DFT results

With r2SCAN, we obtain for the migration of a lattice Si atom into a neighboring V_Si site in calcium monosilicide (space group Cmcm) (2.44 Å jump with fractional vector 0, -0.14, -0.5) (remark: not checked against measurements) an energy barrier E_b of 0.67 eV.

With PBEsol, we obtain for the hop of a single W impurity into an adjacent Ag vacancy in silver (space group Fm-3m) (2.9 Å jump with fractional vector 0, 0.5, 0.5) (remark: not checked against measurements; sensitive to the k-points; not relaxed in its magnetic state) an energy barrier E_b of 1.09 eV.

Calculations on the hop of a single Pd impurity into an adjacent Ru vacancy in ruthenium (space group P6_3/mmc) (2.64 Å jump with fractional vector 0.33, 0.67, 0.5) with RPBE (remark: not checked against measurements) yield an energy barrier E_b of 1.76 eV.

With PBEsol, we obtain for the hop of a single Hf impurity into an adjacent Au vacancy in gold (space group Fm-3m) (2.92 Å jump with fractional vector 0, 0.5, 0.5) (remark: not checked against measurements; may depend on the cell's size) an energy barrier E_b of 1.25 eV.

With r2SCAN, we obtain for the migration of a lattice Si atom into a neighboring V_Si site in osmium monosilicide (space group Pm-3m) (2.94 Å jump with fractional vector 1, 0, 0) (remark: not checked against measurements) an energy barrier E_b of 2.01 eV.

Calculations on the migration of a lattice Mo atom into a neighboring V_Mo site in pentamolybdenum trisilicide (space group I4/mcm) (2.72 Å jump with fractional vector 0.2, -0.2, 0, from the 16k Mo site to an equivalent one) with RPBE (remark: not checked against measurements) yield an energy barrier E_b of 2.16 eV.

Calculations on the migration of a lattice Al atom into a neighboring V_Al site in Al6Re (space group Cmcm) (2.51 Å jump with fractional vector 0, -0.26, -0.2, from the 8f Al site to an equivalent one) with r2SCAN (remark: not checked against measurements) yield an energy barrier E_b of 0.70 eV.

Calculations on the migration of a lattice Mo atom into a neighboring V_Mo site in Mo3Al (space group Pm-3n) (2.47 Å jump with fractional vector 0.5, 0, 0) with RPBE (remark: not checked against measurements) yield an energy barrier E_b of 1.42 eV.